First-principles data

## tetragonal Ba2RhAgN (P4/mmm, #123), O replacing N (ON), on 1 of 6 sublattice sites
AM05 results
density of states within about 0.4 eV of the Fermi energy: 0.421 states/eV per atom

## tetragonal Y2Cu4GaAl3 (P-4m2, #115)
PBEsol results
density of states within about 0.4 eV of the Fermi energy: 0.479 states/eV per atom